formula  symmetry  theory  net magnetic moment μ [Bohr magnetons per atom]
Na₄O(OH)₂  C2/m  r2SCAN+rVV10  0.00